Relaxed structures from a DFT study of I on P's site in In4AsP3 (P-43m)

They can include metastable forms and reference structures, such as a clean host or a free molecule. Learned potentials proposed many of the starting structures, and made any amorphous part.

A periodic cell (As6IIn24P17, charge +2), relaxed in r2SCAN+rVV10:
48
Lattice="-5.9341 -5.9341 5.9341 -5.9341 5.9341 5.9341 -5.9341 0 -11.8683" pbc="T T T"
In -7.729 1.233 -7.178
P -8.841 -2.935 -5.972
As -5.889 -0.028 -5.909
P -8.958 2.998 -5.904
In -10.073 -4.701 -4.701
In -7.384 -1.539 -4.392
In -10.395 1.518 -4.39
I -11.865 -2.979 -2.974
P -8.842 0.039 -3.006
P -2.967 -0.01 -2.972
P -11.868 2.989 -2.971
In -13.342 1.517 -1.552
In -7.395 -4.423 -1.511
In -4.406 -1.498 -1.492
In -7.408 1.534 -1.497
In -10.348 4.406 -1.516
In -10.073 -1.242 -1.244
P -8.842 -2.998 0.038
As -11.895 0.037 0.034
As -5.934 -0.009 -0.01
P -8.902 2.961 -0.009
In -10.345 -4.421 1.531
In -13.331 -1.559 1.517
In -7.414 -1.487 1.532
In -10.343 1.531 1.53
In -4.473 1.514 1.5
In -7.457 4.439 1.483
P -3.032 -0.043 2.934
P -5.965 2.967 2.93
P -11.846 -2.981 2.963
P -5.954 -2.982 2.962
P -14.771 -0.043 2.991
P -8.899 -0.001 2.963
P -11.835 2.967 2.995
In -7.455 -4.424 4.394
In -4.468 -1.562 4.409
In -10.383 -1.488 4.395
In -7.455 1.528 4.397
In -4.48 4.391 4.384
P -8.955 -2.998 5.887
As -11.864 -0.008 5.933
As -5.903 0.033 5.891
P -8.896 2.962 5.935
As -5.977 5.904 5.898
In -7.725 -1.243 7.172
In -10.392 1.536 7.42
In -7.452 4.409 7.444
P -8.961 0.039 8.93

A periodic cell (As6IIn24P17), relaxed in r2SCAN+rVV10:
48
Lattice="-5.9341 -5.9341 5.9341 -5.9341 5.9341 5.9341 -5.9341 0 -11.8683" pbc="T T T"
In -8.312 0.702 -6.635
P -8.866 -2.907 -5.953
As -11.813 0.027 -5.962
As -5.807 0.063 -5.988
P -8.942 3.109 -5.903
In -10.075 -4.676 -4.662
In -7.311 -1.452 -4.468
In -10.394 1.613 -4.401
P -8.869 0.041 -3.042
P -2.943 -0.014 -2.963
I -11.963 -3.061 -2.882
P -11.894 3.024 -2.934
In -7.409 1.508 -1.55
In -7.386 -4.397 -1.506
In -4.394 -1.529 -1.515
In -13.373 1.537 -1.512
In -10.318 4.413 -1.486
In -10.121 -1.283 -1.342
As -5.924 -0.01 -0.056
P -8.836 -2.964 0.017
As -0.046 0.008 -0.02
As -11.857 0.052 0.003
P -8.853 2.941 -0.016
In -10.301 -4.429 1.517
In -13.328 -1.494 1.497
In -7.391 -1.493 1.5
In -1.525 -1.512 1.493
In -10.313 1.522 1.513
In -4.467 1.516 1.462
In -7.434 4.423 1.494
P -3.012 -0.013 2.827
P -11.836 -2.972 2.93
P -5.951 -2.997 2.944
P -8.877 -0.013 2.944
P -5.936 2.967 2.947
P -14.75 -0.022 3.015
P -11.829 2.96 2.959
In -4.432 -1.514 4.337
In -7.454 -4.412 4.405
In -10.376 -1.492 4.378
In -7.433 1.496 4.402
P -8.947 -2.97 5.882
As -11.857 -0.008 5.924
P -8.88 2.943 5.907
In -7.654 -1.278 7.22
In -10.37 1.525 7.408
P -8.938 0.05 8.918
In -10.396 -1.483 10.344

A periodic cell (As6IIn24P17, charge +1, atomic moments summing to 0.4 μB), relaxed in r2SCAN+rVV10:
48
Lattice="-5.9341 -5.9341 5.9341 -5.9341 5.9341 5.9341 -5.9341 0 -11.8683" pbc="T T T"
In -8.054 0.935 -6.878
P -8.857 -2.911 -5.962
As -11.809 0.032 -5.978
As -5.837 -0.008 -5.926
P -8.962 3.072 -5.886
In -10.097 -4.654 -4.663
In -7.343 -1.512 -4.42
In -10.393 1.567 -4.396
P -8.852 0.039 -3.037
P -2.961 -0.008 -2.974
P -11.885 3.005 -2.951
I -11.942 -3.045 -2.89
In -7.399 -4.417 -1.499
In -4.398 -1.514 -1.507
In -13.364 1.529 -1.525
In -7.41 1.514 -1.524
In -10.33 4.408 -1.514
In -10.105 -1.264 -1.312
P -8.846 -2.974 0.023
As -11.87 0.049 0.016
As -5.923 -0.008 -0.032
As -0.035 -0.001 -0.034
P -8.876 2.95 -0.016
In -10.329 -4.408 1.524
In -13.325 -1.51 1.509
In -7.401 -1.491 1.512
In -10.323 1.528 1.523
In -4.468 1.53 1.478
In -7.447 4.433 1.486
P -11.848 -2.97 2.949
P -5.957 -3 2.945
P -3.036 -0.05 2.861
P -5.947 2.974 2.94
P -14.768 -0.022 2.998
P -8.884 -0.008 2.952
P -11.832 2.951 2.99
In -7.461 -4.423 4.395
In -10.377 -1.487 4.388
In -4.454 -1.547 4.361
In -7.439 1.509 4.396
In -4.463 4.432 4.389
P -8.942 -2.976 5.884
As -11.858 -0.008 5.931
P -8.881 2.953 5.915
In -7.658 -1.268 7.199
In -10.37 1.53 7.41
In -7.438 4.415 7.422
P -8.935 0.043 8.915

A periodic cell (As6IIn24P17, charge +1, atomic moments summing to 0.4 μB), relaxed in r2SCAN+rVV10 with forces of up to 0.11 eV/Å left:
48
Lattice="-5.9341 -5.9341 5.9341 -5.9341 5.9341 5.9341 -5.9341 0 -11.8683" pbc="T T T"
In -7.885 1.078 -7.029
P -8.845 -2.908 -5.975
As -5.848 -0.022 -5.913
P -8.957 3.046 -5.899
In -10.003 -4.766 -4.759
In -7.377 -1.507 -4.414
In -10.384 1.543 -4.411
P -8.855 0.043 -3.023
P -2.965 -0.008 -2.965
P -11.865 3.007 -2.973
I -11.892 -3.053 -2.942
In -7.394 -4.401 -1.495
In -4.408 -1.512 -1.497
In -13.346 1.54 -1.544
In -7.41 1.52 -1.513
In -10.331 4.404 -1.512
In -10.107 -1.254 -1.292
P -8.85 -2.973 0.029
As -11.889 0.045 0.02
As -5.938 -0.014 -0.019
As -0.063 -0.015 -0.036
P -8.89 2.943 -0.006
In -10.327 -4.411 1.53
In -13.333 -1.523 1.518
In -7.415 -1.497 1.532
In -10.339 1.52 1.53
In -4.476 1.527 1.477
In -7.46 4.425 1.494
P -3.036 -0.039 2.884
P -5.953 2.967 2.939
P -11.847 -2.978 2.955
P -5.946 -2.98 2.968
P -14.756 -0.033 3.018
P -8.899 -0.009 2.963
P -11.842 2.966 2.982
In -7.465 -4.406 4.396
In -10.389 -1.489 4.4
In -4.449 -1.521 4.396
In -7.456 1.519 4.395
In -4.477 4.429 4.394
P -8.95 -2.973 5.893
As -11.873 -0.008 5.942
As -5.899 0.04 5.894
P -8.901 2.946 5.926
In -7.68 -1.26 7.209
In -10.388 1.523 7.428
In -7.457 4.406 7.429
P -8.942 0.042 8.93

A periodic cell (As12IIn48P35, charge +2), relaxed in r2SCAN+rVV10:
96
Lattice="5.9341 11.8683 5.9341 5.9341 5.9341 -11.8683 -5.9341 11.8683 -5.9341" pbc="T T T"
P 2.966 11.869 -14.831
In 1.499 16.264 -13.391
As -0.002 11.869 -11.866
P 2.97 14.841 -11.865
As 0.041 17.772 -11.829
P 3.021 20.734 -11.824
In 4.148 10.628 -10.632
In 1.473 13.413 -10.377
In 4.424 16.312 -10.368
In 7.435 13.414 -10.344
In -1.513 16.276 -10.335
In 1.503 19.329 -10.317
In 4.464 22.246 -10.326
I 5.936 8.914 -8.898
P -2.964 11.878 -8.9
P 2.919 11.913 -8.871
P 0.016 14.855 -8.891
P 5.938 14.865 -8.902
P 2.971 17.805 -8.899
P 0.001 20.767 -8.87
P 5.934 20.75 -8.901
P 2.968 23.739 -8.899
P 5.935 26.682 -8.898
In 1.464 10.353 -7.452
In -1.468 13.367 -7.475
In 4.441 13.414 -7.46
In 7.403 22.243 -7.476
In 1.524 16.306 -7.43
In 7.45 16.311 -7.434
In 4.423 19.313 -7.435
In 1.513 22.243 -7.43
In 4.417 25.245 -7.43
In 4.14 7.166 -7.172
In 7.729 10.634 -7.169
P -2.913 14.867 -5.972
P 8.85 20.736 -5.976
P 2.966 2.977 -5.932
As -0.002 5.943 -5.931
P -2.971 8.909 -5.932
P 2.918 8.931 -5.889
As 0.003 11.873 -5.928
As 5.9 11.905 -5.896
P 2.976 14.831 -5.935
P 8.901 14.835 -5.935
As 0.009 17.803 -5.934
As 5.928 17.797 -5.935
P 2.969 20.773 -5.937
In -4.142 13.1 -4.698
In 1.474 7.429 -4.386
In -1.469 10.324 -4.439
In 4.441 10.344 -4.389
In 1.526 13.368 -4.432
In 7.445 13.405 -4.395
In -1.456 16.288 -4.416
In 4.42 16.301 -4.425
In 10.368 16.261 -4.41
In 1.523 19.306 -4.437
In 7.388 19.322 -4.418
In 4.413 22.239 -4.435
P 2.971 5.935 -2.961
P 2.973 11.862 -2.967
P 0.033 14.832 -2.968
P 5.904 14.826 -2.963
P -2.909 17.848 -2.996
P 2.968 17.803 -2.966
P 8.841 17.756 -2.999
P 0.016 20.775 -2.995
P 5.905 20.774 -2.964
P 0.01 8.909 -2.942
P -2.909 11.826 -2.932
In 1.501 4.41 -1.544
In 4.424 7.434 -1.493
In -1.52 7.464 -1.526
In 1.522 10.369 -1.496
In -1.454 13.386 -1.513
In 4.416 13.368 -1.496
In 1.521 16.305 -1.5
In 7.39 16.259 -1.494
In 4.412 19.307 -1.501
In -1.458 19.355 -1.502
In 1.516 22.212 -1.54
As 0.041 5.969 -0.035
P 2.971 8.898 0.007
As 0.012 11.866 0.007
As 5.936 11.872 0.001
P 2.967 14.837 0.004
As 0.005 17.803 0
In 4.43 10.371 1.5
In 1.518 13.379 1.506
In 7.448 13.373 1.498
In 4.418 16.307 1.498
In 1.515 19.308 1.5
P 5.936 14.841 2.941
P 2.972 11.868 2.968
In 4.436 13.397 4.385
As 5.895 11.833 5.896

A periodic cell (As6IIn24P17, charge +2), relaxed in HSE06:
48
Lattice="-5.9341 -5.9341 5.9341 -5.9341 5.9341 5.9341 -5.9341 0 -11.8683" pbc="T T T"
In -7.729 1.233 -7.178
P -8.841 -2.935 -5.972
As -5.889 -0.028 -5.909
P -8.958 2.998 -5.904
In -10.073 -4.701 -4.701
In -7.384 -1.539 -4.392
In -10.395 1.518 -4.39
I -11.865 -2.979 -2.974
P -8.842 0.039 -3.006
P -2.967 -0.01 -2.972
P -11.868 2.989 -2.971
In -13.342 1.517 -1.552
In -7.395 -4.423 -1.511
In -4.406 -1.498 -1.492
In -7.408 1.534 -1.497
In -10.348 4.406 -1.516
In -10.073 -1.242 -1.244
P -8.842 -2.998 0.038
As -11.895 0.037 0.034
As -5.934 -0.009 -0.01
P -8.902 2.961 -0.009
In -10.345 -4.421 1.531
In -13.331 -1.559 1.517
In -7.414 -1.487 1.532
In -10.343 1.531 1.53
In -4.473 1.514 1.5
In -7.457 4.439 1.483
P -3.032 -0.043 2.934
P -5.965 2.967 2.93
P -11.846 -2.981 2.963
P -5.954 -2.982 2.962
P -14.771 -0.043 2.991
P -8.899 -0.001 2.963
P -11.835 2.967 2.995
In -7.455 -4.424 4.394
In -4.468 -1.562 4.409
In -10.383 -1.488 4.395
In -7.455 1.528 4.397
In -4.48 4.391 4.384
P -8.955 -2.998 5.887
As -11.864 -0.008 5.933
As -5.903 0.033 5.891
P -8.896 2.962 5.935
As -5.977 5.904 5.898
In -7.725 -1.243 7.172
In -10.392 1.536 7.42
In -7.452 4.409 7.444
P -8.961 0.039 8.93

A periodic cell (As6IIn24P17, charge +1, net moment 1 μB), relaxed in HSE06:
48
Lattice="-5.9341 -5.9341 5.9341 -5.9341 5.9341 5.9341 -5.9341 0 -11.8683" pbc="T T T"
In -8.054 0.935 -6.878
P -8.857 -2.911 -5.962
As -11.809 0.032 -5.978
As -5.837 -0.008 -5.926
P -8.962 3.072 -5.886
In -10.097 -4.654 -4.663
In -7.343 -1.512 -4.42
In -10.393 1.567 -4.396
P -8.852 0.039 -3.037
P -2.961 -0.008 -2.974
P -11.885 3.005 -2.951
I -11.942 -3.045 -2.89
In -7.399 -4.417 -1.499
In -4.398 -1.514 -1.507
In -13.364 1.529 -1.525
In -7.41 1.514 -1.524
In -10.33 4.408 -1.514
In -10.105 -1.264 -1.312
P -8.846 -2.974 0.023
As -11.87 0.049 0.016
As -5.923 -0.008 -0.032
As -0.035 -0.001 -0.034
P -8.876 2.95 -0.016
In -10.329 -4.408 1.524
In -13.325 -1.51 1.509
In -7.401 -1.491 1.512
In -10.323 1.528 1.523
In -4.468 1.53 1.478
In -7.447 4.433 1.486
P -11.848 -2.97 2.949
P -5.957 -3 2.945
P -3.036 -0.05 2.861
P -5.947 2.974 2.94
P -14.768 -0.022 2.998
P -8.884 -0.008 2.952
P -11.832 2.951 2.99
In -7.461 -4.423 4.395
In -10.377 -1.487 4.388
In -4.454 -1.547 4.361
In -7.439 1.509 4.396
In -4.463 4.432 4.389
P -8.942 -2.976 5.884
As -11.858 -0.008 5.931
P -8.881 2.953 5.915
In -7.658 -1.268 7.199
In -10.37 1.53 7.41
In -7.438 4.415 7.422
P -8.935 0.043 8.915

A periodic cell (As6IIn24P17), relaxed in HSE06:
48
Lattice="-5.9341 -5.9341 5.9341 -5.9341 5.9341 5.9341 -5.9341 0 -11.8683" pbc="T T T"
In -8.296 0.71 -6.645
P -8.86 -2.921 -5.955
As -11.823 0.03 -5.966
As -5.809 0.055 -5.98
P -8.941 3.107 -5.9
In -10.08 -4.683 -4.667
In -7.328 -1.453 -4.471
In -10.385 1.596 -4.409
P -8.864 0.041 -3.033
P -2.936 -0.014 -2.961
I -11.934 -3.051 -2.893
P -11.887 3.012 -2.945
In -7.386 -4.397 -1.504
In -4.399 -1.522 -1.517
In -13.366 1.532 -1.521
In -7.406 1.515 -1.548
In -10.325 4.413 -1.489
In -10.114 -1.282 -1.332
As -5.929 -0.008 -0.051
P -8.841 -2.97 0.022
As -11.858 0.046 0.005
As -0.052 0.002 -0.022
P -8.856 2.943 -0.019
In -10.307 -4.435 1.52
In -13.338 -1.489 1.501
In -7.395 -1.495 1.505
In -10.323 1.531 1.511
In -4.464 1.51 1.467
In -7.432 4.424 1.491
P -3.011 -0.021 2.83
P -11.84 -2.967 2.925
P -8.884 -0.007 2.94
P -5.93 2.973 2.945
P -5.947 -2.987 2.953
P -14.759 -0.016 3.022
P -11.837 2.968 2.962
In -7.45 -4.408 4.405
In -10.376 -1.494 4.375
In -4.424 -1.511 4.354
In -7.434 1.502 4.395
P -8.949 -2.972 5.884
As -11.854 -0.006 5.924
P -8.883 2.946 5.902
In -7.657 -1.281 7.217
In -10.372 1.534 7.41
In -7.458 4.417 7.427
P -8.938 0.048 8.911
In -10.39 -1.484 10.346

A periodic cell (As6IIn24P17, charge +2), relaxed in DD-RSH-CAM:
48
Lattice="-5.9341 -5.9341 5.9341 -5.9341 5.9341 5.9341 -5.9341 0 -11.8683" pbc="T T T"
In -7.715 1.247 -7.193
P -8.846 -2.932 -5.967
As -5.889 -0.026 -5.912
P -8.953 3.001 -5.911
In -10.085 -4.686 -4.684
In -7.383 -1.541 -4.391
In -10.392 1.525 -4.392
I -11.867 -2.978 -2.972
P -8.846 0.036 -3.011
P -2.966 -0.008 -2.972
P -11.868 2.989 -2.971
P -5.912 2.953 -2.967
In -7.396 -4.421 -1.515
In -4.407 -1.494 -1.491
In -13.342 1.524 -1.55
In -7.413 1.533 -1.499
In -10.35 4.404 -1.517
In -10.083 -1.257 -1.259
P -8.847 -3.002 0.034
As -11.901 0.027 0.026
As -5.937 -0.006 -0.006
P -8.901 2.963 -0.009
In -10.347 -4.421 1.531
In -13.333 -1.562 1.52
In -7.421 -1.488 1.533
In -10.349 1.529 1.522
In -4.471 1.514 1.505
In -7.458 4.441 1.483
P -3.025 -0.044 2.934
P -5.969 2.966 2.931
P -5.954 -2.982 2.958
P -14.775 -0.044 2.992
P -8.9 0.008 2.962
P -11.831 2.966 2.994
In -7.453 -4.423 4.394
In -4.467 -1.562 4.406
In -10.378 -1.489 4.393
In -7.45 1.527 4.404
In -4.482 4.391 4.382
P -8.952 -3.002 5.891
As -11.863 -0.006 5.929
As -5.898 0.029 5.9
P -8.898 2.962 5.935
As -5.976 5.908 5.902
In -7.716 -1.257 7.185
In -10.388 1.533 7.424
In -7.45 4.406 7.443
P -8.954 0.036 8.936

A periodic cell (As6IIn24P17, charge +1, net moment 1 μB), relaxed in DD-RSH-CAM:
48
Lattice="-5.9341 -5.9341 5.9341 -5.9341 5.9341 5.9341 -5.9341 0 -11.8683" pbc="T T T"
In -8.04 0.944 -6.887
P -8.857 -2.912 -5.959
As -11.81 0.031 -5.973
As -5.833 -0.004 -5.93
P -8.957 3.071 -5.896
In -10.1 -4.654 -4.659
In -7.349 -1.506 -4.424
In -10.384 1.561 -4.403
P -8.851 0.038 -3.034
P -2.96 -0.012 -2.974
P -11.881 2.993 -2.957
I -11.934 -3.052 -2.897
In -7.395 -4.411 -1.501
In -4.403 -1.512 -1.505
In -13.364 1.53 -1.527
In -7.411 1.521 -1.524
In -10.333 4.404 -1.52
In -10.114 -1.277 -1.322
P -8.851 -2.977 0.021
As -11.875 0.041 0.01
As -5.93 -0.006 -0.029
As -0.043 0 -0.03
P -8.879 2.955 -0.016
In -10.329 -4.408 1.528
In -13.331 -1.511 1.512
In -7.407 -1.495 1.517
In -10.332 1.529 1.517
In -4.469 1.529 1.481
In -7.445 4.433 1.485
P -3.029 -0.045 2.862
P -5.949 2.974 2.943
P -11.848 -2.966 2.951
P -5.951 -2.992 2.952
P -14.771 -0.019 3.004
P -8.887 -0.002 2.95
P -11.835 2.958 2.984
In -7.459 -4.419 4.393
In -10.37 -1.491 4.387
In -4.447 -1.539 4.369
In -7.438 1.511 4.399
In -4.466 4.434 4.388
P -8.938 -2.981 5.89
As -11.855 -0.008 5.928
P -8.883 2.955 5.916
In -7.653 -1.28 7.212
In -10.372 1.532 7.414
In -7.437 4.41 7.427
P -8.934 0.042 8.916

A periodic cell (As6IIn24P17), relaxed in DD-RSH-CAM:
48
Lattice="-5.9341 -5.9341 5.9341 -5.9341 5.9341 5.9341 -5.9341 0 -11.8683" pbc="T T T"
In -8.287 0.721 -6.653
P -8.863 -2.911 -5.952
As -11.817 0.028 -5.964
As -5.807 0.066 -5.99
P -8.936 3.108 -5.905
In -10.08 -4.679 -4.663
In -7.321 -1.449 -4.474
In -10.385 1.602 -4.41
P -8.866 0.04 -3.042
P -2.938 -0.016 -2.962
I -11.947 -3.071 -2.881
P -11.891 3.01 -2.94
In -7.409 1.512 -1.55
In -7.386 -4.396 -1.504
In -4.398 -1.525 -1.516
In -13.372 1.533 -1.515
In -10.325 4.411 -1.491
In -10.12 -1.289 -1.343
As -5.929 -0.009 -0.051
P -8.845 -2.971 0.019
As -11.858 0.044 0.001
As -0.055 0.006 -0.019
P -8.857 2.942 -0.019
In -10.306 -4.431 1.523
In -13.338 -1.486 1.502
In -7.396 -1.497 1.505
In -10.322 1.53 1.512
In -4.465 1.514 1.468
In -7.433 4.422 1.491
P -3.004 -0.013 2.83
P -11.843 -2.967 2.926
P -8.884 -0.009 2.941
P -5.931 2.973 2.949
P -5.947 -2.989 2.952
P -14.761 -0.016 3.026
P -11.838 2.968 2.96
In -4.423 -1.509 4.348
In -7.453 -4.408 4.403
In -10.374 -1.497 4.375
In -7.433 1.5 4.396
P -8.947 -2.972 5.887
As -11.853 -0.008 5.925
P -8.88 2.946 5.904
In -7.649 -1.287 7.224
In -10.369 1.532 7.411
In -7.457 4.416 7.429
P -8.935 0.046 8.914
In -10.392 -1.481 10.346
